Simulation summary

1. diamond cubic elemental silicon [Fd-3m], Cr on a lattice site, charge -1, spin 3/2, about C3v symmetry, nucleus: Si with 3 Si at 2.32 to 2.36 Å and 1 Cr at 2.43 Å, 2.43 Å from the atom with the most spin, mean of 3 alike: PBEsol on HSE06 geometries integrated spin magnetization in the atom's Voronoi volume -0.057 electrons
2. 4H-SiC [P63mc], Cl on C's site next to a vacancy of Si, 4H polytype, charge +1, spin 1, on the hexagonal site of Si and the quasi-cubic site of C, about Cs symmetry, nucleus: Si with 4 C at 1.83 to 1.91 Å, 1.83 Å from the atom with the most spin, mean of 2 alike: HSE06 integrated spin magnetization in the atom's Voronoi volume 0.001 electrons, net s-electron spin within the atom's projector augmented-wave sphere -0.003 electrons, net p-electron spin within the atom's projector augmented-wave sphere -0.007 electrons, d-projected spin magnetization within the atom's PAW sphere 0.007 electrons
3. monoclinic HfO2 [P21/c], F on O's site next to N on O's site, charge -1, spin 1/2, on the O site with 4 Hf at a mean 2.20 Å and the O site with 3 Hf at a mean 2.08 Å, about C1 symmetry, nucleus: Hf with 7 O at 2.04 to 2.24 Å, 3.53 Å from the atom with the most spin: DD-PBE0 on HSE06 geometries integrated spin magnetization in the atom's Voronoi volume 0.011 electrons
4. α-quartz silicon(IV) oxide [P3221], vanadium-on-Si substitution, charge 0, spin 1/2, about C2 symmetry, nucleus: Si with 4 O at 1.61 to 1.62 Å, 3.18 Å from the atom with the most spin, mean of 2 alike: HSE06 integrated spin magnetization in the atom's Voronoi volume 0.003 electrons, net p-electron spin within the atom's projector augmented-wave sphere 0.001 electrons, d-projected spin magnetization within the atom's PAW sphere 0.001 electrons
5. beta-Si3N4 [P63/m], Ge on N's site, charge -2, spin 1/2, on the N site with 3 Si at a mean 1.74 Å, about Cs symmetry, nucleus: Si with 4 N at 1.72 to 1.74 Å, 4.54 Å from the atom with the most spin: r2SCAN on HSE06 geometries (remark: this charge is never the stable one) integrated spin magnetization in the atom's Voronoi volume 0.021 electrons
6. zinc-blende SiGe [F-43m], vacancy of Ge next to interstitial F, an ordered alloy, charge -1, spin 1, about Cs symmetry, nucleus: Si with 4 Ge at 2.40 to 2.41 Å, 2.41 Å from the atom with the most spin, mean of 2 alike: DD-PBE0 on HSE06 geometries integrated spin magnetization in the atom's Voronoi volume 0.053 electrons